Calculated properties

According to r2SCAN+rVV10, hydroxylated m-HfO2(-111) (2.3 nm⁻² terminal OH, 2.3 nm⁻² bridging OH) with 4.6 nm⁻² adsorbed HF (A = 1.31 nm² per surface cell) (remark: a rebuilt layer, which a real surface needn't reach) has a broken back-bond count per simulation cell of 3.
At the r2SCAN+rVV10 level, Cl-passivated Si(111) (one Cl per top Si atom) in which 5.2 Cl/nm² have been swapped for F (A = 1.15 nm² per surface cell) shows a broken back-bond count per simulation cell of 0.0.
According to r2SCAN+rVV10, initially bare Al(110), after adsorbing 4.4 S per nm² (0.90 nm² cell) (remark: a rebuilt layer, which a real surface needn't reach) has a broken back-bond count per simulation cell of 8.
According to r2SCAN+rVV10, the originally adsorbate-free (101) facet of anatase TiO2 after an uptake of 1.7 HCl per nm² (A = 1.16 nm² per surface cell) has a broken back-bond count per simulation cell of 0.0.
At the r2SCAN+rVV10 level, bare Ru(0001) following nitrogen adsorption, 7.9 × 10¹⁴ cm⁻² N added (A = 0.76 nm² per surface cell) shows a broken back-bond count per simulation cell of 0.0.
At the r2SCAN+rVV10 level, OH/NH-terminated β-Si3N4(0001) (6.0/6.0 per nm²) after swapping 6.0 OH per nm² for F (A = 1.50 nm² per surface cell) (remark: the starting surface has a lower form) shows a broken back-bond count per simulation cell of 0.0.
According to r2SCAN+rVV10, initially clean amorphous Al2O3 with 7.2 O atoms per nm² each replaced by 2 F (A = 1.11 nm² per surface cell) (remark: a rebuilt layer, which a real surface needn't reach; one patch of a glass that a learned potential made; the slab may be too thin) has a broken back-bond count per simulation cell of 5.
At the r2SCAN+rVV10 level, a restructured bare (010)-oriented beta-Ga2O3 surface after exchanging 2.9 × 10¹⁴ O atoms/cm² for 2 Br apiece (A = 1.37 nm² per surface cell) (remark: a rebuilt layer, which a real surface needn't reach) shows a broken back-bond count per simulation cell of 2.
According to r2SCAN+rVV10, a rearranged fluorinated (10-10)-oriented wurtzite ZnO surface with F, after adsorption of 3.0 × 10¹⁴ HF molecules/cm² (A = 1.34 nm² per surface cell) (remark: a rebuilt layer, which a real surface needn't reach) has a broken back-bond count per simulation cell of 19.
At the r2SCAN+rVV10 level, amorphous SiO2 with free OH (rearranged, 5.5 HF adsorbed per nm²) (A = 1.45 nm² per surface cell) (remark: a rebuilt layer, which a real surface needn't reach; one patch of a glass that a learned potential made) shows a broken back-bond count per simulation cell of 12.
According to r2SCAN+rVV10, HBr/AlN(10-10) (1.1 molecules nm⁻² adsorbed on the clean surface) (A = 0.93 nm² per surface cell) has a broken back-bond count per simulation cell of 0.0.
According to r2SCAN+rVV10, the clean NiAl(110) surface after uptake of 8.7 H atoms/nm² (A = 0.92 nm² per surface cell) has a broken back-bond count per simulation cell of 0.0.